Simulation summary

We ran binary-encounter-Bethe (BEB) theory on Hartree-Fock orbitals with an ωB97M-V threshold on gaseous SbFBr (name: bromofluoroantimony) (remark: not checked against measurements) and found that its peak value of the total electron ionisation cross-section Q_ion is 8.77 Å² and its incident electron energy at maximum ionization cross section is 66 eV. When a bilayer of WSSe (Se-W-S from the bottom) on MoSSe (Se-Mo-S from the bottom) in AbA CaC stacking (bottom-up stacking notation, uppercase anions, strained into a commensurate 1×1 cell) is calculated with DFT (LDA) (remark: not checked against measurements), the vacuum-aligned VBM (upper-side vacuum) is -5.872 eV and the CB edge position vs. top vacuum level is -4.994 eV. When the band of the Si-H stretch of SiH bonded to Ge and two Si (one mode per cell) at the reacting site before the step H* + H* → H2(g) (at the two atoms of one dimer (Si-H and Ge-H)) on 2×1 Si(001) surface (clean except at the reaction site) (2.4 nm² surface cell) is calculated with rev-vdW-DF2 (remark: not checked against measurements), the IR intensity per cell from the dynamic dipole normal to the surface is 15 km/mol. We ran LAK ΔSCF on r²SCAN geometries on a Ga atom (neighbours O at 1.83, 1.86 and 1.89 Å; H at 1.61 Å; nearest metal In at 3.02 Å; 1.61 Å from the defect) at an O vacancy holding two H (charge 0; as two H on metals; the missing O was bonded to 1 In, 1 Ga and 1 Zn; nearest metals Zn at 1.9 Å, Ga at 1.9 Å, In at 2.3 Å, Zn at 3.4 Å and Zn at 3.5 Å) in amorphous indium gallium zinc oxide with an atomic ratio of In:Ga:Zn = 5:1:6 (remark: not checked against measurements; a learned potential made the glass) and found that its Ga 2p chemical shift in binding energy, referenced to the average of all Ga sites in the defect-free film is 0.06 eV. We ran optB88-vdW//rev-vdW-DF2 on MoO(NH₂)* → MoO(NH)* + H* on the Mo/N-terminated β-Mo₂N(001) surface (remark: the same calculation in rev-vdW-DF2 missed its lab check; the program warned about an electronic state) and found that its Ea from the adsorbed reactant is 1.18 eV. When a boron dopant on a fluorine site (B_F) in rhombohedral YOF is calculated with DFT-HSE06 (remark: a charge may not be stable; the carriers may be the host's own; the host's gap may be too narrow), the transition level ε(-3/-4) measured from the VBM is 6.40 eV and the transition level ε(-3/-4) measured down from the CBM is 0.23 eV. When H_i in a-In-Zn-O (In:Zn = 5:1) is calculated with DFT-HSE06 (remark: a learned potential made the glass; not checked against measurements; the RPA puts such levels lower in energy), the sample-to-sample standard deviation of the transition level ε(+1/-1) between the lowest-energy sites of the respective charge states, with only the hydride counted at q = -1 is 0.07 eV. We ran DFT-PBEsol on polar orthorhombic (Pca21) Hf0.5Zr0.5O2 with Al on 12.5% of the cation sites, Ti on 6.25% of the cation sites and compensating vacancies on 3.12% of the O sites (stress-free, one quasi-random Hf13Zr13Al4Ti2O62 cell, single domain, axis 1 the long one and 3 along the polarization as counted from fluorite) (remark: not checked against measurements; a more distorted form of the stress-free polar phase is lower) and found that its piezoelectric constant e33 is -2.08 C m⁻², its piezoelectric constant e31 is -1.93 C m⁻², its piezoelectric constant e32 is -1.08 C m⁻², its piezoelectric constant e15 is -0.42 C m⁻² and its piezoelectric constant e24 is 0.35 C m⁻². When an oxygen dopant on a nitrogen site (O_N) in β-Si₃N₄ (lowest-energy configuration for each charge state) is calculated with DFT-HSE06 (remark: not checked against measurements), the relaxation volume ΔV_rel of the +1 charge state, Fermi energy at the valence band edge is -1.2 Å^3, the relaxation volume (charge state +1, electron reservoir at the CBM) is 1.1 Å^3, the slope of defect formation energy vs. (001) biaxial tensile strain, charge state +1, Fermi level at VBM is 31 meV/% and the slope of defect formation energy vs. tensile strain, uniaxial stress along [100], charge +1, Fermi level at the valence band edge is 9 meV/%. We ran DFT-r2SCAN on tetragonal (P42/nmc) ZrO₂ co-doped with 3.12 at.% Ca and 6.25 at.% Nb (cation basis) (relaxed lattice parameters and positions (zero stress), one Zr₂₉Nb₂CaO₆₄ SQS, no configurational averaging) (remark: not checked against measurements) and found that its pseudocubic lattice parameter, shortest axis is 5.090 angstrom, its intermediate pseudocubic lattice parameter is 5.101 angstrom and its length of the longest pseudocubic cell edge is 5.227 angstrom. When a vacancy–nitrogen defect pair (V_La–N_O) in A-La₂O₃ (charge +1, spin 1/2, on the O site with 4 La at a mean 2.39 Å, about C1 symmetry, nucleus: N with 2 O at 1.36 to 1.37 Å and 3 La at 2.96 to 3.26 Å, part of the defect and with the most spin) is calculated with PBEsol on HSE06 geometries, the ¹⁴N isotropic hyperfine coupling constant is 24.4 MHz, the dipolar hyperfine coupling T of ¹⁴N (A∥ = A_iso + 2T) is 34.3 MHz, the ¹⁴N quadrupole coupling constant e²qQ/h is 4.76 MHz and the spin density integrated over the atom's Voronoi cell is 0.590 electrons. When the silver interstitial (Agᵢ) in alpha-quartz SiO₂ (P3₂21) (charge 0, spin 1/2, about C2 symmetry, nucleus: O with 2 Si at 1.63 to 1.64 Å and 1 Ag at 2.36 Å, 2.36 Å from the atom with the most spin, mean of 2 alike) is calculated with PBEsol on HSE06 geometries (remark: this charge is never the stable one), the ¹⁷O Fermi contact term is -28.4 MHz, the anisotropic part b of the ¹⁷O hyperfine interaction (A∥ = a_iso + 2b) is -2.19 MHz, the eQV_zz/h at the ¹⁷O nucleus is -5.11 MHz and the spin density integrated over the atom's Voronoi cell is 0.022 electrons. When one N2 molecule in amorphous HfO₂ network (one amorphous cell, at its Hf4O4 ring bottleneck, nearest atom 1.88 Å from the center in the gas-free matrix, minimum penetrant–matrix distance N–O 2.24 Å) is calculated with transition-state theory on r²SCAN+rVV10 (remark: not checked against measurements; a learned potential made the glass; bonds of the glass change; for the intact gas, which may also react with the glass; a lower path may be missing; uncertain by an order of magnitude or more; a real film may be far more permeable), the decadic logarithm of the gas permeability coefficient in mol·m⁻¹·s⁻¹·Pa⁻¹ for that cell at infinite dilution and 25 °C is -84.9, the decadic logarithm of the gas permeability coefficient in mol·m⁻¹·s⁻¹·Pa⁻¹ for that cell at infinite dilution and 200 °C is -59.2 and the decadic logarithm of the gas permeability coefficient in mol·m⁻¹·s⁻¹·Pa⁻¹ for that cell at infinite dilution and 400 °C is -46.1. We ran RPBE on F at the Σ9 symmetric tilt grain boundary with [11̄0] tilt axis and (221) habit plane in fcc Cu (1 solute atom per 0.77 nm²) (remark: only its sign in r2SCAN was checked against measurements) and found that its Δ(2γ_int) per solute atom in the Rice-Wang model, solute at its most stable site on either fracture surface (negative = embrittling) is -1.95 eV. We ran ωB97M-V//ωB97X-D3(BJ) on gaseous IrCp(CO)(N2) (name: carbonyl(cyclopentadienyl)(dinitrogen)iridium) (remark: not checked against measurements) and found that its ionisation energy (vertical) is 7.18 eV, its adiabatic ionization energy is 6.94 eV, its electron affinity (adiabatic, anion in loosely held pieces) is 0.32 eV and its anion VDE (anion is a weakly bound complex of fragments) is 1.80 eV. We ran r²SCAN + a Boltzmann size-effect model on Nb₃Be₂ (P4/mbm) ((001) single crystal, transport along [100], fully diffuse surface scattering (p = 0)) (remark: not checked against measurements; its bulk resistivity comes from a calculation that missed its lab check) and found that its resistivity of a 5 nm wide square wire at 295 K is 72.0 μΩ·cm, its resistivity of a 10 nm wide square wire at 295 K is 59.4 μΩ·cm and its resistivity of a 20 nm wide square wire at 295 K is 53.4 μΩ·cm.